Simulation summary

crystal, symmetry, case, method, remark, "shortest Ga–F bond length, q = +1 [Å]", "Δr(Ga) from the lattice site, q = +1 [Å]", "shortest Ga–F bond length, q = -4 [Å]", "Δr(Ga) from the lattice site, q = -4 [Å]"
CaF2, No. 225, Ga_Ca defect, r2SCAN, this charge state isn't settled, 1.87, 0.02, 2.46, 1.02